First-principles data

formula & space group & case & method & calculated bandgap [eV] \\
\hline
monoclinic Mo8 Nb2 W1 (001) & C2/m & 13.6 Å film & DFT (PBEsol) & 0.00 \\